Calculated properties

Calculations on 2H-MoS2 (P63/mmc) with V on 2% of the Mo sites (3.7×10²⁰ cm⁻³) (bulk layered crystal, periodic array of neutral dopants, at the undoped r2SCAN+rVV10 lattice, no spin-orbit coupling) with LAK on r²SCAN+rVV10 geometries (remark: not checked against measurements) yield a ratio of doped to pristine band group velocity at the Fermi level, with supercell folding corrected for of 0.97, an unfolded spectral weight at the Fermi level of 86 %, a fraction of the band's weight on vanadium at the Fermi surface of 6.5 % and a pre-doping band weight on the replaced atom at E_F of 1.4 %.
Calculations on 2H-phase WSe2 (P63/mmc) with 12.5% substitution of Nb for W (dopant density 2.0×10²¹ cm⁻³) (bulk layered structure, periodically repeated neutral impurities, r2SCAN+rVV10 lattice of the pure host, spin-orbit coupling not included) with HSE06 on r²SCAN+rVV10 geometries (remark: not checked against measurements) yield a ratio of doped to pristine band group velocity at the Fermi level, with supercell folding corrected for of 1.02, an unfolded spectral weight at the Fermi level of 89 %, a fraction of the band's weight on niobium at the Fermi surface of 13 % and a pre-doping band weight on the replaced atom at E_F of 9.4 %.
With TASK on r²SCAN geometries, we obtain for 3C-SiC (F-43m) containing 3.0×10²¹ cm⁻³ of substitutional N_C (6.25% of the C sublattice) (periodic neutral impurities, r2SCAN lattice of the undoped host, spin-orbit coupling neglected) (remark: not checked against measurements) a ratio of doped to pristine band group velocity at the Fermi level, with supercell folding corrected for of 1.01, an unfolded spectral weight at the Fermi level of 96 %, a fraction of the band's weight on nitrogen at the Fermi surface of 3.1 % and a pre-doping band weight on the replaced atom at E_F of 1.6 %.
Calculations on GaN (P63mc) at a doping level of 1.2×10²¹ cm⁻³ (2.78% substitution of Ga by Be) (periodic neutral impurities, r2SCAN lattice of the undoped host, spin-orbit coupling neglected) with TASK on r²SCAN geometries (remark: not checked against measurements) yield a ratio of doped to pristine band group velocity at the Fermi level, with supercell folding corrected for of 0.98, an unfolded spectral weight at the Fermi level of 90 %, a fraction of the band's weight on beryllium at the Fermi surface of 0.6 % and a pre-doping band weight on the replaced atom at E_F of 0.6 %.
Calculations on 3C-SiC (F-43m) containing 1.5×10²¹ cm⁻³ of substitutional Ga_Si (3.12% of the Si sublattice) (periodic neutral impurities, r2SCAN lattice of the undoped host, spin-orbit coupling neglected) with TASK on r²SCAN geometries (remark: not checked against measurements) yield a ratio of doped to pristine band group velocity at the Fermi level, with supercell folding corrected for of 0.96, an unfolded spectral weight at the Fermi level of 80 %, a fraction of the band's weight on gallium at the Fermi surface of 5.5 % and a pre-doping band weight on the replaced atom at E_F of 0.8 %.
Calculations on GaAs (space group F-43m) doped with 6.9×10²⁰ cm⁻³ S occupying 3.12% of the As sublattice (periodic neutral impurities, r2SCAN lattice of the undoped host, spin-orbit coupling neglected) with LAK on r²SCAN geometries (remark: not checked against measurements) yield a ratio of doped to pristine band group velocity at the Fermi level, with supercell folding corrected for of 0.93, an unfolded spectral weight at the Fermi level of 70 %, a fraction of the band's weight on sulfur at the Fermi surface of 5.8 % and a pre-doping band weight on the replaced atom at E_F of 1.2 %.
Calculations on 2H-WSe2 (P63/mmc) with Ta on 4.17% of the W sites (6.7×10²⁰ cm⁻³) (bulk layered crystal, periodic array of neutral dopants, at the undoped r2SCAN+rVV10 lattice, no spin-orbit coupling) with HSE06 on r²SCAN+rVV10 geometries (remark: not checked against measurements) yield a ratio of doped to pristine band group velocity at the Fermi level, with supercell folding corrected for of 0.99, an unfolded spectral weight at the Fermi level of 85 %, a fraction of the band's weight on tantalum at the Fermi surface of 6.0 % and a pre-doping band weight on the replaced atom at E_F of 3.1 %.
With TASK on r²SCAN geometries, we obtain for SiGe (F-43m) with 6.25% of the Ge atoms replaced by Bi (1.5×10²¹ cm⁻³) (ordered alloy, periodically repeated neutral dopants, lattice constants fixed at the undoped r2SCAN values, no SOC) (remark: not checked against measurements) a ratio of doped to pristine band group velocity at the Fermi level, with supercell folding corrected for of 1.03, an unfolded spectral weight at the Fermi level of 76 %, a fraction of the band's weight on bismuth at the Fermi surface of 10 % and a pre-doping band weight on the replaced atom at E_F of 3.2 %.
With TASK on r²SCAN geometries, we obtain for Si3Ge in the P-4m2 structure with 12.5% C occupancy of the Ge sublattice (1.5×10²¹ cm⁻³) (ordered alloy, periodically repeated neutral dopants, lattice constants fixed at the undoped r2SCAN values, no SOC) (remark: not checked against measurements) a doped-to-undoped conduction band velocity ratio at the filling level for one electron per dopant, corrected for supercell band folding of 0.95, an unfolded conduction-band spectral weight at the Fermi level expected for one electron per dopant of 88 %, a C character of the conduction band at the Fermi level corresponding to one electron per dopant of 4.4 % and a CB weight on replaced host atom (undoped, at E_F for n = N_dopant) of 4.5 %.
With TASK on r²SCAN geometries, we obtain for InGaZnO4 (R3m) with Se on 2.78% of the O sites (1.4×10²¹ cm⁻³) (crystal with Ga and Zn in separate layers, periodic array of neutral dopants, site beside 1 Ga and 3 Zn, at the undoped r2SCAN lattice, site symmetry m, no spin-orbit coupling) (remark: not checked against measurements; another form is close in energy, and other methods may prefer it) a doped-to-undoped conduction band velocity ratio at the filling level for one electron per dopant, corrected for supercell band folding of 1.01, an unfolded conduction-band spectral weight at the Fermi level expected for one electron per dopant of 96 %, a Se character of the conduction band at the Fermi level corresponding to one electron per dopant of 1.5 % and a CB weight on replaced host atom (undoped, at E_F for n = N_dopant) of 1.1 %.
With LAK on r²SCAN geometries, we obtain for Al-substituted In2O3 (Ia-3, 3.12% of In atoms replaced, dopant density 9.5×10²⁰ cm⁻³) (periodic supercell, dopant charge state q = 0, site next to 6 O, undoped r2SCAN cell parameters, site point group -3, SOC not included) (remark: not checked against measurements; another form is close in energy, and other methods may prefer it) a doped-to-undoped conduction band velocity ratio at the filling level for one electron per dopant, corrected for supercell band folding of 0.99, an unfolded conduction-band spectral weight at the Fermi level expected for one electron per dopant of 99 %, an Al character of the conduction band at the Fermi level corresponding to one electron per dopant of 0.5 % and a CB weight on replaced host atom (undoped, at E_F for n = N_dopant) of 1.8 %.
With HSE06 on r²SCAN geometries, we obtain for Ia-3 In2O3 containing 1.9×10²¹ Cl atoms/cm³ in place of 4.17% of the O atoms (periodic neutral impurities, r2SCAN lattice of the undoped host, spin-orbit coupling neglected) (remark: not checked against measurements) a ratio of doped to pristine band group velocity at the Fermi level, with supercell folding corrected for of 1.02, an unfolded spectral weight at the Fermi level of 96 %, a fraction of the band's weight on chlorine at the Fermi surface of 1.9 % and a pre-doping band weight on the replaced atom at E_F of 2.0 %.
With r2SCAN, we obtain for 3C-SiC (F-43m) with As on 3.12% of the C sites (1.5×10²¹ cm⁻³) (periodic array of neutral dopants, at the undoped r2SCAN lattice, no spin-orbit coupling) (remark: not checked against measurements) a ratio of doped to pristine band group velocity at the Fermi level, with supercell folding corrected for of 1.01, an unfolded spectral weight at the Fermi level of 87 %, a fraction of the band's weight on arsenic at the Fermi surface of 3.0 % and a pre-doping band weight on the replaced atom at E_F of 0.9 %.
Calculations on germanium (space group Fd-3m) with a substitutional lead concentration of 1.4×10²¹ atoms/cm³ (3.12 at.%) (regularly spaced neutral dopants, constrained to the pristine r2SCAN cell, no SO coupling, CBM assigned to the L point) with r2SCAN (remark: not checked against measurements) yield a doped-to-undoped conduction band velocity ratio at the filling level for one electron per dopant, corrected for supercell band folding of 1.01, an unfolded conduction-band spectral weight at the Fermi level expected for one electron per dopant of 96 %, a Pb character of the conduction band at the Fermi level corresponding to one electron per dopant of 3.2 % and a CB weight on replaced host atom (undoped, at E_F for n = N_dopant) of 3.1 %.
Calculations on Cl-substituted SnO2 (P42/mnm, O-site dopant fraction x = 2.08%, N_Cl = 1.1×10²¹ cm⁻³) (periodically repeated neutral impurities of C_2v symmetry, r2SCAN lattice of the pure host, spin-orbit coupling not included) with r2SCAN (remark: not checked against measurements; another form is close in energy, and other methods may prefer it) yield a ratio of doped to pristine band group velocity at the Fermi level, with supercell folding corrected for of 1, an unfolded spectral weight at the Fermi level of 97 %, a fraction of the band's weight on chlorine at the Fermi surface of 1.4 % and a pre-doping band weight on the replaced atom at E_F of 1.0 %.
Calculations on ZnO (P63mc) with Nb on 6.25% of the Zn sites (2.6×10²¹ cm⁻³) (periodic array of neutral dopants, at the undoped r2SCAN lattice, no spin-orbit coupling) with TASK on r²SCAN geometries (remark: not checked against measurements) yield a ratio of doped to pristine band group velocity at the Fermi level, with supercell folding corrected for of 0.96, an unfolded spectral weight at the Fermi level of 91 %, a fraction of the band's weight on niobium at the Fermi surface of 4.6 % and a pre-doping band weight on the replaced atom at E_F of 2.7 %.
Calculations on ZnO (P63mc) at a doping level of 2.6×10²¹ cm⁻³ (6.25% substitution of Zn by Y) (periodic neutral impurities, r2SCAN lattice of the undoped host, spin-orbit coupling neglected) with TASK on r²SCAN geometries (remark: not checked against measurements) yield a ratio of doped to pristine band group velocity at the Fermi level, with supercell folding corrected for of 1.01, an unfolded spectral weight at the Fermi level of 93 %, a fraction of the band's weight on yttrium at the Fermi surface of 3.1 % and a pre-doping band weight on the replaced atom at E_F of 2.7 %.
Calculations on SiGe (space group F-43m) doped with 2.2×10²⁰ cm⁻³ Bi occupying 0.926% of the Si sublattice (ordered alloy, periodically repeated neutral dopants, lattice constants fixed at the undoped r2SCAN values, no SOC) with r2SCAN (remark: not checked against measurements) yield a ratio of doped to pristine band group velocity at the Fermi level, with supercell folding corrected for of 0.95, an unfolded spectral weight at the Fermi level of 94 %, a fraction of the band's weight on bismuth at the Fermi surface of 3.1 % and a pre-doping band weight on the replaced atom at E_F of 0.4 %.
Calculations on GaN:Mg (P6_3mc, N_Mg = 9.2×10²⁰ cm⁻³, substitutional on 2.08% of the Ga sublattice) (periodic neutral impurities, r2SCAN lattice of the undoped host, spin-orbit coupling neglected) with TASK on r²SCAN geometries (remark: not checked against measurements) yield a ratio of doped to pristine band group velocity at the Fermi level, with supercell folding corrected for of 0.93, an unfolded spectral weight at the Fermi level of 91 %, a fraction of the band's weight on magnesium at the Fermi surface of 0.4 % and a pre-doping band weight on the replaced atom at E_F of 0.5 %.
With r2SCAN, we obtain for InGaZnO4 (R3m) doped with silicon to 7.7×10²⁰ atoms/cm³ (6.25% of the gallium sites) (layered Ga/Zn ordering, periodically repeated neutral impurities, r2SCAN lattice of the pure host crystal, spin-orbit coupling not included) (remark: not checked against measurements) a ratio of doped to pristine band group velocity at the Fermi level, with supercell folding corrected for of 1, an unfolded spectral weight at the Fermi level of 99 %, a fraction of the band's weight on silicon at the Fermi surface of 0.5 % and a pre-doping band weight on the replaced atom at E_F of 1.0 %.
With TASK on r²SCAN geometries, we obtain for SiGe (F-43m) with P on 3.12% of the Ge sites (7.3×10²⁰ cm⁻³) (ordered alloy, periodic array of neutral dopants, at the undoped r2SCAN lattice, no spin-orbit coupling) (remark: not checked against measurements) a ratio of doped to pristine band group velocity at the Fermi level, with supercell folding corrected for of 0.95, an unfolded spectral weight at the Fermi level of 88 %, a fraction of the band's weight on phosphorus at the Fermi surface of 5.6 % and a pre-doping band weight on the replaced atom at E_F of 1.6 %.
With TASK on r²SCAN geometries, we obtain for InGaZnO4 (R3m) with Sc on 6.25% of the In sites (7.7×10²⁰ cm⁻³) (crystal with Ga and Zn in separate layers, periodic array of neutral dopants, at the undoped r2SCAN lattice, no spin-orbit coupling) (remark: not checked against measurements) a doped-to-undoped conduction band velocity ratio at the filling level for one electron per dopant, corrected for supercell band folding of 1, an unfolded conduction-band spectral weight at the Fermi level expected for one electron per dopant of 98 %, a Sc character of the conduction band at the Fermi level corresponding to one electron per dopant of 0.3 % and a CB weight on replaced host atom (undoped, at E_F for n = N_dopant) of 1.7 %.
Calculations on SiGe (F-43m) with In on 0.926% of the Ge sites (2.2×10²⁰ cm⁻³) (ordered alloy, periodic array of neutral dopants, at the undoped r2SCAN lattice, no spin-orbit coupling) with r2SCAN (remark: not checked against measurements) yield a ratio of doped to pristine band group velocity at the Fermi level, with supercell folding corrected for of 0.96, an unfolded spectral weight at the Fermi level of 85 %, a fraction of the band's weight on indium at the Fermi surface of 3.4 % and a pre-doping band weight on the replaced atom at E_F of 0.6 %.
With HSE06 on r²SCAN+rVV10 geometries, we obtain for WS2 (2H polytype, P63/mmc) containing 7.7×10²⁰ V atoms per cm³ on 4.17% of its W lattice sites (bulk layered structure, periodically repeated neutral impurities, r2SCAN+rVV10 lattice of the pure host, spin-orbit coupling not included) (remark: not checked against measurements) a ratio of doped to pristine band group velocity at the Fermi level, with supercell folding corrected for of 1, an unfolded spectral weight at the Fermi level of 90 %, a fraction of the band's weight on vanadium at the Fermi surface of 11 % and a pre-doping band weight on the replaced atom at E_F of 2.9 %.
Calculations on In2O3 (Ia-3) with H on 2.08% of the O sites (9.5×10²⁰ cm⁻³) (periodic array of neutral dopants, at the undoped r2SCAN lattice, no spin-orbit coupling) with r2SCAN (remark: not checked against measurements) yield a ratio of doped to pristine band group velocity at the Fermi level, with supercell folding corrected for of 0.89, an unfolded spectral weight at the Fermi level of 91 %, a fraction of the band's weight on hydrogen at the Fermi surface of 0.8 % and a pre-doping band weight on the replaced atom at E_F of 0.9 %.
With HSE06 on r²SCAN geometries, we obtain for 3.0×10²¹ cm⁻³ Sb-doped SiC (polytype 4H, P63mc, Si-site dopant fraction 6.25%) (neutral dopant in a periodic supercell, quasi-cubic site with 4 C neighbors, undoped r2SCAN lattice parameters, 3m site symmetry, without SOC) (remark: not checked against measurements; another form is close in energy, and other methods may prefer it) a ratio of doped to pristine band group velocity at the Fermi level, with supercell folding corrected for of 1, an unfolded spectral weight at the Fermi level of 94 %, a fraction of the band's weight on antimony at the Fermi surface of 19 % and a pre-doping band weight on the replaced atom at E_F of 4.6 %.
With HSE06 on r²SCAN geometries, we obtain for InP (F-43m) with 6.25% of the P atoms replaced by Te (1.2×10²¹ cm⁻³) (periodically arranged neutral impurities, cell dimensions from r2SCAN+rVV10 for the undoped crystal, no spin-orbit interaction) (remark: not checked against measurements) a ratio of doped to pristine band group velocity at the Fermi level, with supercell folding corrected for of 1.01, an unfolded spectral weight at the Fermi level of 86 %, a fraction of the band's weight on tellurium at the Fermi surface of 1.7 % and a pre-doping band weight on the replaced atom at E_F of 2.7 %.
Calculations on β-Ga2O3:Sc (C2/m, [Sc] = 6.3×10²⁰ cm⁻³, on 1.67% of Ga sites) (uncharged dopants in a regular array, each next to 6 oxygen atoms, r2SCAN lattice as before doping, SOC ignored) with TASK on r²SCAN geometries (remark: not checked against measurements) yield a doped-to-undoped conduction band velocity ratio at the filling level for one electron per dopant, corrected for supercell band folding of 0.99, an unfolded conduction-band spectral weight at the Fermi level expected for one electron per dopant of 98 %, a Sc character of the conduction band at the Fermi level corresponding to one electron per dopant of 0.2 % and a CB weight on replaced host atom (undoped, at E_F for n = N_dopant) of 0.9 %.
Calculations on 1.3×10²¹ cm⁻³ B-doped SiC (polytype 4H, P63mc, Si-site dopant fraction 2.78%) (uncharged dopants in a regular array, each on a hexagonal site next to 4 carbon atoms, r2SCAN lattice as before doping, 3m symmetry at the dopant, SOC ignored) with TASK on r²SCAN geometries (remark: not checked against measurements; another form is close in energy, and other methods may prefer it) yield a ratio of doped to pristine band group velocity at the Fermi level, with supercell folding corrected for of 1.01, an unfolded spectral weight at the Fermi level of 88 %, a fraction of the band's weight on boron at the Fermi surface of 1.9 % and a pre-doping band weight on the replaced atom at E_F of 0.7 %.
With HSE06 on r²SCAN geometries, we obtain for InAs (F-43m) with 6.25% of the As atoms replaced by S (1.1×10²¹ cm⁻³) (periodically arranged neutral impurities, cell dimensions from r2SCAN+rVV10 for the undoped crystal, no spin-orbit interaction) (remark: not checked against measurements) a ratio of doped to pristine band group velocity at the Fermi level, with supercell folding corrected for of 1, an unfolded spectral weight at the Fermi level of 90 %, a fraction of the band's weight on sulfur at the Fermi surface of 4.8 % and a pre-doping band weight on the replaced atom at E_F of 3.0 %.
Calculations on ZnO (P63mc) at a doping level of 2.6×10²¹ cm⁻³ (6.25% substitution of O by Br) (periodic neutral impurities, r2SCAN lattice of the undoped host, spin-orbit coupling neglected) with HSE06 on r²SCAN geometries (remark: not checked against measurements) yield a ratio of doped to pristine band group velocity at the Fermi level, with supercell folding corrected for of 1.03, an unfolded spectral weight at the Fermi level of 84 %, a fraction of the band's weight on bromine at the Fermi surface of 2.0 % and a pre-doping band weight on the replaced atom at E_F of 3.6 %.
Calculations on tetragonal SnO2 (P42/mnm) doped with 8.6×10²⁰ cm⁻³ F (1.56% of the O sites) (periodic neutral impurities, r2SCAN lattice of the undoped host, spin-orbit coupling neglected) with LAK on r²SCAN geometries (remark: not checked against measurements) yield a ratio of doped to pristine band group velocity at the Fermi level, with supercell folding corrected for of 0.99, an unfolded spectral weight at the Fermi level of 98 %, a fraction of the band's weight on fluorine at the Fermi surface of 0.6 % and a pre-doping band weight on the replaced atom at E_F of 0.7 %.